{"formula": "Mg2PbBr6", "case": "sheet", "xc": "GGA-PBEsol", "E_vac − E_VBM [eV]": 6.8}
{"formula": "BiAsTa₂O₄S₄", "case": "isolated sheet", "xc": "HSE", "remark": "doubtful", "E_vac − E_VBM [eV]": 6.9}
{"formula": "SiSe₂", "case": "isolated sheet", "xc": "PBE+rVV10L", "E_vac − E_VBM [eV]": 5.7}
{"formula": "P", "case": "isolated sheet, +1.6% in-plane biaxial strain", "xc": "GGA-PBE", "E_vac − E_VBM [eV]": 5.1}
{"formula": "ZnPbTe₂", "case": "isolated sheet, -0.5% in-plane biaxial strain", "xc": "PBE0@PBE", "remark": "doubtful", "E_vac − E_VBM [eV]": 6.2}
{"formula": "CuF₂", "case": "isolated sheet", "xc": "BLYP", "E_vac − E_VBM [eV]": 7.6}
{"formula": "HfZrS2Se2", "case": "sheet, +3% biaxial strain in its plane", "xc": "optB88-vdW", "remark": "doubtful", "E_vac − E_VBM [eV]": 6.4}
{"formula": "SnSe₂", "case": "isolated sheet", "xc": "GGA-PBEsol", "E_vac − E_VBM [eV]": 6.0}
{"formula": "BiSb₃S₆", "case": "isolated sheet", "xc": "HSE", "remark": "doubtful", "E_vac − E_VBM [eV]": 5.9}
{"formula": "Bi2S3", "case": "sheet", "xc": "HSE", "E_vac − E_VBM [eV]": 6.8}
{"formula": "CrSBr", "case": "sheet, +2.4% uniaxial strain in its plane, at right angles to a shortest lattice vector, other dimensions held", "xc": "WC", "E_vac − E_VBM [eV]": 6.0}
{"formula": "SnSSe", "case": "sheet, +1.5% uniaxial strain in its plane, at right angles to a shortest lattice vector, other dimensions held", "xc": "vdW-DF2", "remark": "doubtful", "E_vac − E_VBM [eV]": 6.9}
{"formula": "ordered Hf₀.₅Zr₀.₅S₂", "case": "isolated sheet, uniaxially strained by +2.4% along a shortest lattice vector", "xc": "LDA", "E_vac − E_VBM [eV]": 6.6}
{"formula": "In2PBr", "case": "sheet", "xc": "GGA-PBEsol", "remark": "doubtful: the k-points may have missed a band edge, or a crossing of bands", "E_vac − E_VBM [eV]": 5.5}
{"formula": "GeSe", "case": "isolated sheet, ε_yy = +2%, other strain components zero, y in-plane and ⊥ shortest lattice vector", "xc": "r²SCAN", "E_vac − E_VBM [eV]": 4.4}
{"formula": "AlOCl", "case": "isolated sheet, in the FeOCl lattice", "xc": "GGA-PBE", "E_vac − E_VBM [eV]": 8.0}